1. TaAl3 (I4/mmm), added Ta atom, on the Al sublattice, displacing the host Al, D0_22 type: PBEsol + dilute-defect thermodynamics (remark: not checked against measurements; a host atom left its site as it relaxed; may not be converged with the cell's size) low-temperature effective formation energy at exact stoichiometry 5.33 eV